First-principles data

crystal	system	experimental value	theory	remark	one-third of the trace of the high-frequency dielectric tensor	mean long-wavelength refractive index
scrutinyite-type SnO₂	+0.8% biaxial strain parallel to (001)	unstrained SnO2 (P42/mnm): electronic permittivity 4.1 (approximate value); unstrained SnO2 (rutile, P42/mnm): refractive index 2.006	PBEsol	doubtful	4.894	2.212